DFT results

With GW (G0W0 from r2SCAN), we obtain for Ba₃Hf₂O₇ (space group I4/mmm, tetragonal) (ε_biax = +0.75% in the (100) plane) a computed smallest direct gap of 5.152 eV.